{"formula": "dication [Y(HO₂)(H₂O)₆]²⁺ in water", "case": "distorted dodecahedral, singlet, ligand bound by 1 O and 1 OH, protonated at coordinated O; ligand, in any protonation state: peroxide", "xc": "B3LYP-D4/C-PCM with no outer waters", "O–H distance for the bond involving the most positive hydrogen atom [Å]": 0.971, "zero-point energy [kJ/mol]": 418.6, "number of atoms directly bonded to the yttrium atom": 8}
{"formula": "reaction step from RuF₅* and SiH₃* to RuF₄* and SiH₃F* on the Ru(0001) facet", "xc": "harmonic transition-state theory on r²SCAN+rVV10//rev-vdW-DF2", "remark": "the same calculation in rev-vdW-DF2 missed its lab check on barriers; a lower path, on which other bonds change too, may exist; a reactant or product has no intact minimum; further bonds break past the saddle", "lg(k_f/s⁻¹) at 200 °C, site-normalised, unit coverages": 1.4, "lg(k_f/s⁻¹) at 300 °C, site-normalised, unit coverages": 3.3, "lg(k_f/s⁻¹) at 400 °C, site-normalised, unit coverages": 4.6}
{"formula": "the gas-phase dissociative ionization e⁻ + Mn(OH)(CO)3 → Mn(OH)(CO)2 + CO⁺ + 2 e⁻", "xc": "B2GP-PLYP-D3(BJ)//ωB97X-D3(BJ)", "remark": "not checked against measurements; a ground state's spin is unsure; spin-contaminated", "minimum energy thermochemically required for the reaction at 0 K [eV]": 16.37}
{"formula": "gas-phase reaction Al(CH3CH(CH2)CH3)2(CH3O) → Al(CH3O) + CH3CH(CH3)CH2CH2CH(CH3)CH3", "xc": "rev-vdW-DF2//PBE0-D3(BJ)", "remark": "not checked against measurements", "Δ_rH(298 K) [kJ/mol]": 64.1}
{"formula": "Si dangling bond back-bonded to three Si atoms near the HfO₂/Si(001) interface", "case": "0.7 Å into the Si from interface 2, the lower (001) face of Si against HfO2, total charge +1, reaction: Si-H → bare Si + H in a nearby bond", "xc": "r²SCAN + transition-state theory with a kT/h prefactor", "remark": "one path at one site in one model; the atom ends bonded to another, not bare; the products have a lower arrangement; a carrier stays in the bands, so the reacting atoms have another charge; the same calculation in HSE06 missed its lab check", "base-10 logarithm of the reverse rate constant (s⁻¹) including zero-point energy at 125 °C": 6.9, "base-10 logarithm of the reverse rate constant (s⁻¹) including zero-point energy at 400 °C": 9.6}
{"formula": "model ruthenium native oxide, disordered RuO₂ on Ru(0001), OH density 3.8 per nm²", "case": "tricarbonyl(trimethylenemethane)ruthenium adsorbed on a full inhibitor layer of acetic acid (bound by AcOH + OH* → C2H3O2* + H2O; 3.8 per nm²), simulation cell cross-section 1.57 nm²", "xc": "r²SCAN+rVV10", "remark": "not checked against measurements; one patch of a glass that a learned potential made", "adsorption energy of the intact molecule, negative when bound [eV]": -0.87}
{"formula": "perovskite compound CaHfO₃", "case": "P21/c phase, (111) film, biaxial strain of +2%, a ≤ b ≤ c in pseudocubic notation", "xc": "DFT (PBEsol)", "remark": "the same calculation in r2SCAN+rVV10 missed its lab check; r2SCAN+rVV10 missed a lab check of how strain shifts anatase's soft mode", "frequency of the soft mode polarized along a [cm^-1]": 176, "soft-mode frequency along the b axis [cm^-1]": 176, "wavenumber of the soft transverse optical phonon polarised along c [cm^-1]": 81, "soft-mode dielectric strength normalised to the sum over all polar phonons (E ∥ a)": 0.19, "fraction of the b-axis ionic permittivity due to the soft mode": 0.19, "soft-mode fraction of the ionic dielectric constant along c": 0.36}
{"formula": "hcp Zr bicrystal boundary of symmetric tilt type, GB plane (112̄4), tilt axis [11̄00]", "xc": "r2SCAN meta-GGA", "remark": "a lower structure may exist; may depend on the cell's size", "nearest-neighbour Zr–Zr spacing (minimum) [Å]": 3.01}
{"formula": "am-Al₂O₃ with a surface OH concentration of 7.2 per nm²", "case": "C atom (bonded to 3 H and O; one of 4 alike) of intact adsorbed Ti(OMe)4, areal coverage of 0.90 per square nanometer", "xc": "HSE06 ΔSCF on r²SCAN+rVV10 geometries", "remark": "not checked against measurements; one small patch, and a learned potential made the glass; the surface is metastable, as it has a lower form", "core-level C 1s binding-energy shift (relative to C bonded to 3 H and O in gaseous Ti(OMe)4) [eV]": -0.09}
{"formula": "NH-terminated TiN(111) (a full NH monolayer on the sites of the next N layer)", "case": "reaction N-H* + SiMe3(NMe2) → N-SiMe3* + HNMe2 (SiMe3(NMe2) = (dimethylamino)trimethylsilane), simulation cell cross-section 0.93 nm²", "xc": "r²SCAN+rVV10", "remark": "this method missed its lab check on barriers", "transition-state energy relative to the adsorbed state [eV]": 2.52, "TS energy relative to separated reactants [eV]": 1.86}
{"formula": "isolated neutral Mg–Lu diatomic system", "case": "for the lowest-energy unrestricted determinant found", "xc": "scalar-relativistic LDA", "remark": "unlike r2SCAN's", "number of unpaired electrons (n_α − n_β) at r = 0.9 Å": 1, "number of unpaired electrons (n_α − n_β) at r = 2 Å": 3, "number of unpaired electrons (n_α − n_β) at r = 2.2 Å": 3, "number of unpaired electrons (n_α − n_β) at r = 2.4 Å": 1}
{"formula": "product complex of the gas-phase ligand exchange Ir(acac)(CO)2 + BH3 → IrH(CO)2 + BH2OC(CH3)(CHC(CH3)(O))", "case": "singlet; acac: acetylacetonate", "xc": "PBE0-D3(BJ)//ωB97X-D3(BJ)", "remark": "not checked against measurements", "relative enthalpy ΔH at 298 K (isolated reactants taken as zero) [kJ/mol]": -121.6}
{"formula": "B2(a) → 2 B(a) over Ir(111)", "xc": "harmonic transition-state theory on optB88-vdW//rev-vdW-DF2", "remark": "the same calculation in rev-vdW-DF2 missed its lab check on barriers", "log₁₀ of the forward rate constant k_f (s⁻¹) at 200 °C": 5.5, "log₁₀ of the forward rate constant k_f (s⁻¹) at 300 °C": 6.8, "log₁₀ of the forward rate constant k_f (s⁻¹) at 400 °C": 7.7, "base-10 logarithm of the per-site reverse rate constant in s⁻¹ at 300 °C and unit coverages": 5.5}
{"formula": "clean W(110)", "case": "reaction [C4H10N]* + Hf(NMe2)4 → NMe2* + [C4H10N]Hf(NMe2)3 (Hf(NMe2)4 = tetrakis(dimethylamido)hafnium) at a full inhibitor layer of butylamine (bound by BuNH2 → C4H10N* + ½ H2; 6.1 per nm²), A = 1.48 nm², P = 10 Pa", "xc": "transition-state theory on optB88-vdW//r²SCAN+rVV10", "remark": "not checked against measurements; an inhibitor lifts off the surface, over an unknown barrier; from a constrained structure, not a true saddle; the final products' energy is unknown; with estimated vibrations", "lg(r_net / s⁻¹) per site, competing pathways excluded, T = 150 °C": -93.1, "lg(r_net / s⁻¹) per site, competing pathways excluded, T = 250 °C": -76.6, "lg(r_net / s⁻¹) per site, competing pathways excluded, T = 350 °C": -65.4}
{"formula": "aqueous oxidation of the Si-H bond of Si(NH2)3-H (a cluster model of hydrogen-rich nitride or polysilazane) by H2O2", "case": "3 extra explicit H2O, [etchant] = 1 M, multistep oxidation pathway", "xc": "PBE0-D3(BJ)/SMD//B3LYP-D4", "remark": "this method missed its lab check", "Gibbs free energy of the reactant complex relative to the separated reactants at 25 °C [kJ/mol]": 4.0, "Gibbs energy change from the separated reactants to the first intermediate (adduct) at 25 °C [kJ/mol]": -15.6, "free energy of the hydrogen-transfer transition state TS2 with respect to the isolated reactants at 25 °C [kJ/mol]": -6.4, "ΔG of the second intermediate vs. separated reactants (adduct, 25 °C) [kJ/mol]": -6.0, "ΔG‡ for Si-O bond formation via TS3 measured from the separated reactants at 25 °C [kJ/mol]": 48.5, "ΔG(INT3, adduct) vs. separated reactants at 25 °C [kJ/mol]": 42.7}
{"formula": "one indium atom on an unsupported 1T-SnS₂ monolayer with two sulfur vacancies, one on each side, at the closest possible distance", "case": "at its adsorption site", "xc": "r²SCAN+rVV10", "remark": "this method missed its lab check", "perpendicular distance from the mid-plane of the sheet [Å]": 2.97}